Computed values

## Mg-doped 4H-SiC (P6₃mc, 1.3×10²¹ cm⁻³, 2.78% of Si sites substituted), charge-neutral periodic doping, quasicubic site bonded to 4 carbon atoms, cell fixed to the undoped r2SCAN lattice, dopant site symmetry 3m, no spin-orbit interaction
r²SCAN results
remark: not checked against measurements; another form is close in energy, and other methods may prefer it; the valence band edge is ill-defined
calculated E − E_VBM of the second-lowest minority-spin impurity band in the gap, band average: 0.64 eV
calculated minimum of the second-lowest minority-spin dopant-induced band in the gap relative to the valence band maximum: 0.47 eV
calculated maximum energy of the second-lowest minority-spin in-gap impurity band above the VBM: 0.74 eV
filling of the second-lowest minority-spin impurity band in the gap: 0.0 %
percentage of the second-lowest minority-spin in-gap impurity band on Mg: 5 %
neighbor-atom character around Mg of the second-lowest in-gap impurity band in the minority-spin channel: 47 %

## 4H-SiC (P63mc) with N on 0.781% of the Si sites (3.8×10²⁰ cm⁻³), periodic array of neutral dopants, site beside 4 C (quasi-cubic), at the undoped r2SCAN lattice, site symmetry m, no spin-orbit coupling
r²SCAN results
remark: not checked against measurements; another form is close in energy, and other methods may prefer it
calculated E − E_VBM of the second-lowest minority-spin impurity band in the gap, band average: 2.10 eV
calculated minimum of the second-lowest minority-spin dopant-induced band in the gap relative to the valence band maximum: 1.89 eV
calculated maximum energy of the second-lowest minority-spin in-gap impurity band above the VBM: 2.21 eV
filling of the second-lowest minority-spin impurity band in the gap: 0.0 %
percentage of the second-lowest minority-spin in-gap impurity band on N: 26 %
neighbor-atom character around N of the second-lowest in-gap impurity band in the minority-spin channel: 31 %